Crystal & Symmetry & Method & Average distance from the La site to its 6 nearest neighbors [Å] \\
\hline
La$_2$YCu$_3$O$_6$ & C2/m & PBEsol & 2.420 \\
LaScTa2O8 & P2 & r2SCAN & 2.398 \\
LaScSi$_2$O$_7$ & C2 & PBE & 2.451 \\